First-principles data

According to DFT (r2SCAN), Ba2TiGe2 in Ibam has a net magnetization of 0.0 μ_B/atom.
At the DFT (r2SCAN) level, Fe2PbBaO6 in P4/mmm shows a net magnetization of 0.8 μ_B/atom.
At the DFT (r2SCAN) level, Os4GdB4 in P4_2/n shows a net magnetization of 0.7 μ_B/atom.
According to r2SCAN+U, cobalt metaborate (CoB2O4) in C2/c has a net magnetization of 0.0 μ_B/atom.
According to DFT (r2SCAN), MnFeSe2 in R3m has a net magnetization of 0.0 μ_B/atom.
According to DFT (r2SCAN), PdCs2I4Cl2 in I4/mmm has a net magnetization of 0.0 μ_B/atom.
According to DFT (r2SCAN), NaCo5CrS7 in P3m1 has a net magnetization of 0.0 μ_B/atom.
At the r2SCAN+U+rVV10 level, VMnCs2I6 in Fm-3m shows a net magnetization of 0.8 μ_B/atom.
According to r2SCAN+rVV10, NiMn2GeO6 in R-3 has a net magnetization of 0.0 μ_B/atom.
At the DFT-PBE level, HgCo2S4 in Fd-3m shows a net magnetization of 0.0 μ_B/atom.
At the DFT (r2SCAN) level, bromosodalite (Al3Na4Si3O12Br) shows a net magnetization of 0.0 μ_B/atom.
According to DFT (r2SCAN), ZrNi2S4 in I4_1/a has a net magnetization of 0.0 μ_B/atom.
According to r2SCAN+rVV10, CaSrCl2F2 in P4mm has a net magnetization of 0.0 μ_B/atom.
At the DFT-PBE level, Ir3Ta2Zr3 in P6_3/mcm shows a net magnetization of 0.0 μ_B/atom.
According to r2SCAN+U, NbMnBa4O9 in P2 has a net magnetization of 0.0 μ_B/atom.
According to DFT (r2SCAN), TlCrF3 in I4/mcm has a net magnetization of 0.0 μ_B/atom.